| formula | case | theory | remark | basal-plane high-frequency permittivity ε∞,11, 3 ∥ c | ion-clamped dielectric constant parallel to c |
|---|---|---|---|---|---|
| w-Al₀.₈₃Sc₀.₁₇N:Y with Y at 4.17% of cation sites | stress-free, one quasi-random Al38Sc8Y2N48 cell | r2SCAN+rVV10 | this method missed its lab check | 4.74 | 4.90 |
| wurtzite ZnO with Mg on 50% of the cation sites, with the dopants confined to every second basal plane | stress-free, Zn24Mg24O48 cell | GGA-PBEsol | the same calculation in r2SCAN+rVV10 missed its lab check | 3.86 | 3.81 |